Q: What does r2SCAN+rVV10 give for the band of the antisymmetric N-C stretch of CH3 bonded to N (mixed with the rock of CH3 bonded to N; the lower in wavenumber of 2 such; one mode per cell) at the reacting site after the step O-SiMe3* + ZrCp(NMe2)3 → O-Zr(C5H5)(NMe2)2* + SiMe3(NMe2) (earlier: SiMe3(NMe2) binds at O-H and loses NMe2 as HNMe2) on (101) surface of α-cristobalite SiO$_{2}$ with 4.9 Q³ silanols/nm² (1.6 nm² cell) (remark: not checked against measurements; the product may have lower forms)?
A: The IR intensity per cell with the field normal to the surface is 4.7 km/mol.